{"formula": "delta-AuSn", "sg": "P63/mmc", "case": "+1% biaxial strain in the (0001) plane", "xc": "HSEsol", "density of states within about 0.2 eV of the Fermi level [states/eV per atom]": 0.294, "mean Fermi velocity [10⁵ m/s]": 13.07}